DFT results

Q: What does DFT (PBEsol) give for Al2Cu [P-3m1] (+1% biaxial strain parallel to (0001))?
A: The lattice constant a is 2.860 Å, the lattice constant c is 6.161 Å, the density is 4.470 g/cm³, the mean distance to the nearest neighbour is 2.547 Å, the shortest distance from Al to its first shell of neighbours is 2.547 Å and the longest distance from Al to its first shell of neighbours is 2.860 Å.
Measurements on unstrained Al2Cu (θ, I4/mcm) find a density of 4.36 g/cm³.

Q: What does DFT (PBEsol) give for MnFeAsCl [P3m1] (at a pressure of 4 GPa)?
A: The lattice constant a is 3.592 Å, the lattice constant c is 5.482 Å, the density is 5.996 g/cm³, the mean distance to the nearest neighbour is 2.371 Å and the mean distance from the Fe site to its 7 nearest neighbours is 2.458 Å.

Task: estimate the DFT (PBEsol) result for TaZn2 [Cmmm] (uniaxial [001] strain of +1.6%).
Answer: lattice constant a 3.720 Å, lattice constant b 12.08 Å, lattice constant c 4.030 Å, density 11.43 g/cm³, mean distance to the nearest neighbour 2.714 Å and shortest distance from Ta to its first shell of neighbours 2.721 Å

Q: What does DFT (PBEsol) give for ordered Ta0.25Nb0.75N [Imm2]?
A: The lattice constant a is 2.955 Å, the lattice constant b is 11.04 Å, the lattice constant c is 5.119 Å, the density is 10.26 g/cm³, the mean distance to the nearest neighbour is 2.187 Å and the shortest distance from Nb to its first shell of neighbours is 2.193 Å.

Q: What does DFT (PBE) give for Ni3In2Sb2 [Cm] (-1.5% biaxial strain parallel to (010))?
A: The lattice constant a is 12.21 Å, the lattice constant b is 4.133 Å, the lattice constant c is 5.212 Å, the density is 8.485 g/cm³, the mean distance to the nearest neighbour is 2.585 Å and the shortest distance from Ni to its first shell of neighbours is 2.496 Å.

Task: estimate the r²SCAN+rVV10 result for PbSnSSe [P-6m2].
Answer: lattice constant a 3.857 Å, lattice constant c 22.08 Å, density 5.101 g/cm³, mean distance to the nearest neighbour 2.691 Å, shortest distance from Sn to its first shell of neighbours 2.717 Å and longest distance from Sn to its first shell of neighbours 2.717 Å

Task: estimate the DFT (PBE) result for NbO2 [C2/m] (+1.5% biaxial strain parallel to (001)).
Answer: lattice constant a 13.46 Å, lattice constant b 3.944 Å, lattice constant c 6.811 Å, density 4.940 g/cm³, mean distance to the nearest neighbour 1.955 Å and shortest distance from Nb to its first shell of neighbours 1.788 Å
As measured, unstrained NbO2 (I41/a) has a density of 5.9 g/cm³ (single crystal, 293 K).

Task: estimate the DFT (PBE) result for ordered PdNiSi0.5Ge1.5 [Pm].
Answer: lattice constant a 5.642 Å, lattice constant b 3.471 Å, lattice constant c 6.045 Å, density 8.082 g/cm³, mean distance to the nearest neighbour 2.393 Å and β of the conventional cell 90.34 °